Computed values

With transition-state theory on r2SCAN+rVV10, we obtain for the reaction Hf(NMe2)4 → C8H23HfN4* + H* (by C-H scission; Hf(NMe2)4 = tetrakis(dimethylamido)hafnium) at a full inhibitor layer of butyltrihydroxysilane (bound by Si(nBu)(OH)3 → SiC4H11O3* + ½ H2; 5.4 per nm²) on clean (110) facet of W (supercell area 1.48 nm², p$_{gas}$ = 10 Pa) (remark: not checked against measurements; from a constrained structure, not a true saddle; includes a rearrangement of the surface; other bonds change too; the inhibitors move aside, over an unknown barrier; with estimated vibrations) a log10(A / s⁻¹) for the reaction from the adsorbed state at 250 °C of 8.5 and a log k (base 10, k in s⁻¹) for the surface reaction from the adsorbed state at 250 °C of -69.6.